Simulation summary

Calculations on Si2SO3 [Cc] (P1 site ordering, fraction of unlike pairs = 54%) with HSE06 hybrid DFT yield a total energy minus that of the C2 configuration in which 54% of pairs are unlike of -5.847 meV atom⁻¹.